Crystal; Method; Remark; Bond dissociation energy at 0 K [eV]
SnHBr + H channel of gas-phase SnH₂Br dissociation; ωB97M-V//ωB97X-D3(BJ); not checked against measurements; 1.61
gas-phase dissociation TiCp(OH)2 → TiCp(OH) + OH; B2GP-PLYP-D3(BJ)//ωB97X-D3(BJ); not checked against measurements; 4.86